Simulation summary

| Compound | Space group | Case | Method | Result |
|---|---|---|---|---|
| V4CrMn intermetallic | P4/mmm, tetragonal | - | PET-OMat-S (machine-learned potential) | cell volume per atom 12.5 Å³/atom |
| Ba4AgAu2Bi intermetallic | R3m, rhombohedral | 50% unlike-species pairs, R3m ordering | r2SCAN | calculated density 7.537 g/cm3; average nearest-neighbor distance 3.461 angstrom |